Computed values

We ran PBEsol ΔSCF on r²SCAN+rVV10 geometries on a C atom (bonded to 2 H, C and In; one of 3 alike) of intact adsorbed InEt3 on α-cristobalite SiO2(101) slab with single (Q3) silanols at a coverage of 4.9 nm⁻² (coverage 0.61 per nm²) (remark: its lab check passed, but had no case like this) and found that its binding energy E_b of the carbon 1s level with respect to the vacuum level of the surface without adsorbates (calibrated to one measured line) is 288.83 eV. We ran r²SCAN on Cd on Pt's site at the intrinsic stacking fault on (111) in Pt (Fm-3m) (remark: not checked against measurements) and found that its ΔE_seg (site adjacent to the fault plane, nearest position, negative = segregation favored) is -0.110 eV.